CuScO [P3, no. 143] / r²SCAN / average volume per atom 13.1 Å³ per atom